At the PET-MAD-S 1.6 (machine-learned potential) level, Ag4AsH (R-3m) shows an elastic constant C11 of 94.30 GPa, an elastic constant C12 of 91.72 GPa, an elastic constant C13 of 69.30 GPa, an elastic constant C33 of 174.0 GPa and an elastic constant C44 of -1.05 GPa.

According to SevenNet-l3i5 (machine-learned potential), CrHfF6 (Fm-3m) has an elastic constant C11 of -95.97 GPa, an elastic constant C12 of 143.8 GPa and an elastic constant C44 of 7.56 GPa.

At the PBEsol level, cubic sodium monosulfide (remark: doubtful) shows an elastic constant C11 of 55.30 GPa, an elastic constant C12 of 16.46 GPa, a Poisson's ratio (Hill average) of 0.242 and a longitudinal speed of sound in a polycrystal of 5.346 km/s. In experiments on it, the C11 is 81.4 GPa (antifluorite) and the C12 is 33.4 GPa (antifluorite).

At the PBEsol level, B2 PtTi (Pm-3m) (remark: doubtful: the cell is unstable against strain in DFT) shows an elastic constant C11 of 166.5 GPa, an elastic constant C12 of 222.8 GPa and an elastic constant C44 of 56.96 GPa.

According to PET-OMat-S (machine-learned potential), Mn2Ag4GaSn (R-3m) has an elastic constant C11 of 130.7 GPa, an elastic constant C12 of 73.75 GPa, an elastic constant C13 of 56.88 GPa, an elastic constant C33 of 148.3 GPa and an elastic constant C44 of 12.16 GPa.

At the LDA level, disilver oxide (Ag2O) (Fm-3m) shows an elastic constant C11 of 167.5 GPa, an elastic constant C12 of 101.8 GPa and an elastic constant C44 of -5.37 GPa.

According to MACE-MPA-0 (machine-learned potential), RuMo2Si6 (P-3m1) has an elastic constant C11 of 156.0 GPa, an elastic constant C12 of 148.5 GPa, an elastic constant C13 of 99.13 GPa, an elastic constant C33 of 300.5 GPa and an elastic constant C44 of 124.1 GPa.

According to SevenNet-0 (machine-learned potential), LaFeAl2O6 (P4/mmm) (remark: not the ground state) has an elastic constant C11 of 328.6 GPa, an elastic constant C12 of 182.8 GPa, an elastic constant C13 of 154.2 GPa, an elastic constant C33 of 319.3 GPa and an elastic constant C44 of -74.02 GPa.

According to MACE-MPA-0 (machine-learned potential), TlCu3HfSe4 (P-43m) has an elastic constant C11 of 58.47 GPa, an elastic constant C12 of 31.73 GPa and an elastic constant C44 of -32.96 GPa.

At the r²SCAN level, c-hafnium(IV) oxide (remark: doubtful: two programs disagree under PBEsol) shows an elastic constant C11 of 618.1 GPa.

At the PW91 level, iridium monosilicide (IrSi) (Pm-3m) (remark: doubtful: the cell is unstable against strain in DFT) shows an elastic constant C11 of 119.0 GPa, an elastic constant C12 of 305.0 GPa and an elastic constant C44 of 83.68 GPa.

At the SevenNet-0 (machine-learned potential) level, Ba3Sc2O5F2 (I4/mmm) shows an elastic constant C11 of 138.0 GPa, an elastic constant C12 of 52.55 GPa, an elastic constant C13 of 30.33 GPa, an elastic constant C33 of 63.93 GPa and an elastic constant C44 of -26.66 GPa.

At the CHGNet 0.3.0 (machine-learned potential) level, beta-titanium (remark: doubtful: the cell is unstable against strain in DFT) shows an elastic constant C11 of 65.72 GPa, an elastic constant C12 of 73.64 GPa and an elastic constant C44 of 16.13 GPa.

At the PET-MAD-S 1.6 (machine-learned potential) level, SrMgCl4 (R-3m) shows an elastic constant C11 of 40.26 GPa, an elastic constant C12 of 43.63 GPa, an elastic constant C13 of 37.55 GPa, an elastic constant C33 of 54.26 GPa and an elastic constant C44 of 25.21 GPa.

At the SevenNet-l3i5 (machine-learned potential) level, Li3Bi2PS6 (P-3m1) shows an elastic constant C11 of 82.10 GPa, an elastic constant C12 of 40.31 GPa, an elastic constant C13 of 24.18 GPa, an elastic constant C33 of 61.03 GPa and an elastic constant C44 of -5.98 GPa.

At the PBE level, CsKPdF6 (F-43m) shows an elastic constant C11 of 23.16 GPa, an elastic constant C12 of 9.60 GPa and an elastic constant C44 of -0.19 GPa.